First-principles data

r2SCAN gives Hg4SiGe3 (Pmm2) a mean density of states in a window of roughly ±0.2 eV centred on E$_{F}$ of 0.483 states/eV per atom.
HSE06 predicts that Mn$_{4}$NiC$_{2}$As (#187) (under biaxial strain of +1.6% in the (11-20) plane) has a mean density of states in a window of roughly ±0.2 eV centred on E$_{F}$ of 0.399 states/eV per atom, a spin polarisation near the Fermi level of -20.94 % and a largest local spin magnetic moment μ$_{spin}$ of 2.867 μ_B.
v2-sregTM gives Ca$_{2}$LaInSi (#107) (under biaxial strain of -1% in the (001) plane) a mean density of states in a window of roughly ±0.2 eV centred on E$_{F}$ of 0.985 states/eV per atom.
r2SCAN gives GaAl2C (R-3m) a mean density of states in a window of roughly ±0.2 eV centred on E$_{F}$ of 0.108 states/eV per atom.
r2SCAN+rVV10 gives Ge$_{2}$Ga$_{2}$S$_{5}$ (#164) a mean density of states in a window of roughly ±0.2 eV centred on E$_{F}$ of 0.098 states/eV per atom.
r2SCAN+SOC gives Ta2TiMoSi4 (Pmm2) (-1% uniaxial strain along [010]) a mean density of states in a window of roughly ±0.2 eV centred on E$_{F}$ of 0.420 states/eV per atom, a ΔE vs. the undeformed cell of 0.934 meV per atom and a stress along the uniaxial loading direction (positive for tension) of -1.905 GPa.
BEEF-vdW predicts that MgLa$_{2}$Co$_{2}$ (#65) has a mean density of states in a window of roughly ±0.2 eV centred on E$_{F}$ of 1.114 states/eV per atom, a spin polarisation near the Fermi level of -33.06 % and a largest local spin magnetic moment μ$_{spin}$ of 0.951 μ_B.
HSE06 predicts that Zn$_{2}$InSb$_{2}$ (#139) (under biaxial strain of -2.4% in the (110) plane) has a mean density of states in a window of roughly ±0.2 eV centred on E$_{F}$ of 0.303 states/eV per atom, a ΔE vs. the undeformed cell of 4.907 meV per atom and an average in-plane normal stress (+ tensile, − compressive) of -1.112 GPa.
HSE06 gives PdInSn$_{4}$ (#123) a mean density of states in a window of roughly ±0.2 eV centred on E$_{F}$ of 0.339 states/eV per atom, a stiffness matrix element C11 of 81.38 GPa, a stiffness matrix element C12 of 57.31 GPa, a stiffness matrix element C13 of 46.04 GPa, a stiffness matrix element C33 of 88.40 GPa and a stiffness matrix element C44 of -15.53 GPa.
PBEsol gives CrRh$_{2}$Te$_{4}$ (#12) a mean density of states in a window of roughly ±0.2 eV centred on E$_{F}$ of 0.663 states/eV per atom, a spin polarisation near the Fermi level of 0.72 % and a largest local spin magnetic moment μ$_{spin}$ of 2.826 μ_B.
AM05 gives hcp Al a mean density of states in a window of roughly ±0.2 eV centred on E$_{F}$ of 0.425 states/eV per atom and a ⟨v$_{F}$⟩ of 14.71 10⁵ m/s.
MS1 gives SrMgAg$_{2}$In$_{2}$ (#164) a mean density of states in a window of roughly ±0.2 eV centred on E$_{F}$ of 0.393 states/eV per atom.
PBEsol predicts that Zr$_{6}$In$_{2}$N (#123) (-0.5% [110] uniaxial strain) has a mean density of states in a window of roughly ±0.2 eV centred on E$_{F}$ of 0.994 states/eV per atom, a ΔE vs. the undeformed cell of 0.209 meV per atom and a stress along the uniaxial loading direction (positive for tension) of -0.569 GPa.
HSE06 predicts that Zr$_{2}$AlB (#166) has a mean density of states in a window of roughly ±0.2 eV centred on E$_{F}$ of 0.467 states/eV per atom and a ⟨v$_{F}$⟩ of 4.622 10⁵ m/s.
r2SCAN predicts that VWMoMn (#131) has a mean density of states in a window of roughly ±0.2 eV centred on E$_{F}$ of 0.368 states/eV per atom.
WC gives Sn4P5 (C2/m) a mean density of states in a window of roughly ±0.2 eV centred on E$_{F}$ of 0.437 states/eV per atom.